Computed values

- Y5ScAl3 in P-62m: r2SCAN meta-GGA Sc–Sc nearest-neighbor distance 2.96 Å, minimum Y–Al interatomic distance 2.99 Å, Y–Y nearest-neighbor distance 3.14 Å
- CdCaK2P2 in Ibam, No. 72: r²SCAN+rVV10 minimum Cd–P interatomic distance 2.73 Å, minimum Ca–P interatomic distance 2.83 Å, minimum K–P interatomic distance 3.29 Å
- YLa4S4 in I4/m, No. 87: r²SCAN+rVV10 minimum Y–S interatomic distance 2.77 Å, minimum La–S interatomic distance 2.87 Å
- Sr3Zn6Sn5 in Pmmn: r2SCAN meta-GGA Zn–Zn nearest-neighbor distance 2.61 Å, minimum Zn–Sn interatomic distance 2.69 Å, minimum Sr–Sn interatomic distance 3.38 Å
- Ir12La2P7 in P-6, No. 174: r2SCAN meta-GGA minimum Ir–P interatomic distance 2.24 Å, minimum La–P interatomic distance 3.05 Å, minimum La–Ir interatomic distance 3.07 Å
- moskvinite-(Y) (YNa2KSi6O15): r2SCAN meta-GGA minimum Si–O interatomic distance 1.58 Å, minimum Y–O interatomic distance 2.23 Å, minimum Na–O interatomic distance 2.31 Å, minimum K–O interatomic distance 2.79 Å
- TlCsTe2 in I4/mcm, No. 140: r²SCAN+rVV10 minimum Tl–Te interatomic distance 2.90 Å, Cs–Cs nearest-neighbor distance 3.81 Å
- C17H10N4O5 in C2/c, No. 15: r²SCAN+rVV10 minimum H–O interatomic distance 1.01 Å, minimum H–N interatomic distance 1.02 Å, minimum C–H interatomic distance 1.08 Å, minimum C–O interatomic distance 1.22 Å, minimum C–N interatomic distance 1.30 Å, C–C nearest-neighbor distance 1.38 Å
- Ga4InAg3Sr2 in P-4m2, No. 115: r2SCAN meta-GGA minimum Ag–Ga interatomic distance 2.58 Å, minimum In–Ga interatomic distance 2.75 Å, minimum Sr–Ga interatomic distance 3.40 Å
- C7H6BNO3 in P21/c: r²SCAN+rVV10 minimum H–O interatomic distance 0.99 Å, minimum H–N interatomic distance 1.03 Å, minimum C–H interatomic distance 1.08 Å, minimum C–O interatomic distance 1.26 Å, minimum B–O interatomic distance 1.34 Å, minimum O–N interatomic distance 1.38 Å
- PaRb3Se8 in I-42m, No. 121: r²SCAN+rVV10 Se–Se nearest-neighbor distance 2.38 Å, minimum Pa–Se interatomic distance 2.82 Å, minimum Rb–Se interatomic distance 3.35 Å
- PtRh5 in P4/mmm, No. 123: r2SCAN meta-GGA Rh–Rh nearest-neighbor distance 2.67 Å, Pt–Pt nearest-neighbor distance 2.70 Å
- Y5Te5S2 in C2/m: r²SCAN+rVV10 minimum Y–S interatomic distance 2.68 Å, minimum Y–Te interatomic distance 3.01 Å
- infinite-layer CuCaO2: r2SCAN meta-GGA minimum Cu–O interatomic distance 1.92 Å, minimum Ca–O interatomic distance 2.49 Å
- K2LiV5O14·5H2O in P-1, No. 2: r2SCAN meta-GGA minimum O–H interatomic distance 0.96 Å, minimum V–O interatomic distance 1.59 Å, minimum Li–O interatomic distance 2.06 Å, minimum K–O interatomic distance 2.68 Å
- CuRh3Ni3 in P63/m, No. 176: r2SCAN meta-GGA Ni–Ni nearest-neighbor distance 2.48 Å, minimum Ni–Rh interatomic distance 2.54 Å, minimum Rh–Cu interatomic distance 2.60 Å
- PuCaNa2Br8 in P2/m, No. 10: r²SCAN+rVV10 minimum Pu–Br interatomic distance 2.75 Å, minimum Ca–Br interatomic distance 2.78 Å, minimum Na–Br interatomic distance 2.82 Å
- Np2CrTl3Te6 in C2/m, No. 12: r²SCAN+rVV10 minimum Cr–Te interatomic distance 2.84 Å, minimum Np–Te interatomic distance 3.13 Å, minimum Tl–Te interatomic distance 3.39 Å
- SrCaGe3 in Cmcm: r2SCAN meta-GGA Ge–Ge nearest-neighbor distance 2.49 Å, minimum Ca–Ge interatomic distance 3.09 Å, minimum Sr–Ge interatomic distance 3.35 Å
- ZnYCl5 in C2/c, No. 15: r²SCAN+rVV10 minimum Zn–Cl interatomic distance 2.28 Å, minimum Y–Cl interatomic distance 2.63 Å
- Ag5Pd6As in Immm, No. 71: r2SCAN meta-GGA minimum Pd–As interatomic distance 2.49 Å, minimum Pd–Ag interatomic distance 2.72 Å
- ZnPd5Mg4 in P4/mmm, No. 123: r2SCAN meta-GGA minimum Pd–Zn interatomic distance 2.63 Å, minimum Mg–Pd interatomic distance 2.73 Å
- InZrHfC in P-3m1, No. 164: r2SCAN meta-GGA minimum Hf–C interatomic distance 2.28 Å, minimum Zr–C interatomic distance 2.29 Å, minimum Hf–In interatomic distance 3.14 Å
- In6PdBa in P4/mmm, No. 123: r2SCAN meta-GGA In–In nearest-neighbor distance 2.80 Å, minimum Pd–In interatomic distance 2.83 Å, minimum Ba–In interatomic distance 3.69 Å